DFT results

a-InGaZnO₄ (low density, 4.75 g/cc), O atom (bonded to 1 Ga and 2 Zn; 3.82 Å from the defect) at interstitial H (charge -1; as a hydroxyl; nearest metals Ga at 2.3 Å, Zn at 2.4 Å, In at 2.6 Å, Zn at 2.9 Å and In at 3.0 Å) by r2SCAN (remark: not checked against measurements; a learned potential made the glass; metals trap two of the electrons, and in HSE06 such forms are almost never as stable as charge +1; without the cell's charged background, about 0.2 eV higher per unit of positive charge; with the core hole its sign may differ) -> initial-state O 1s binding-energy shift (relative to its element's mean in the defect-free film) -0.27 eV, initial-state O 1s binding-energy shift (relative to the same atom without the defect) 0.05 eV